Calculated properties

When the reaction O-H* + O-Mn(iPr-amd)* → (O)2Mn* + HiPr-amd (later ligand exchange; following O-H* + Mn(iPr-amd)2 → O-Mn(iPr-amd)* + HiPr-amd; the grafted Mn is bonded to one O and one OH of the surface; iPr-amd = N,N'-diisopropylacetamidinato) on amorphous SiO2 with 4.1 OH per nm² (1.45 nm² cell) is calculated with rev-vdW-DF2//r2SCAN+rVV10 (remark: not checked against measurements; a second program differs on some of this step's energies; one patch of a glass that a learned potential made), the energy of reaction to the separated products is 1.26 eV, the reaction energy with products still adsorbed is -0.41 eV and the ΔE<sub>des</sub> of the gaseous product is 1.67 eV. We ran PBEsol ΔSCF on r2SCAN+rVV10 geometries on a C atom (bonded to 3 H and N; one of 4 alike) of intact adsorbed W(NtBu)2(NMe2)2 on hydroxylated monoclinic HfO2(-111), with 2.3 terminal OH and 2.3 bridging OH per nm² (coverage 0.57 per nm²) (remark: its lab check passed, but had no case like this; at best metastable, as a reacted form is lower) and found that its E<sub>B</sub>(C 1s) (adsorbate-free surface E<sub>vac</sub> = 0, calibrated to one experimental line) is 289.81 eV.